Compound; Symmetry; Theory; Longest Ni bond length in the first coordination shell [Å]
RhCo₃Ni₂; Amm2, #38; PBEsol; 2.599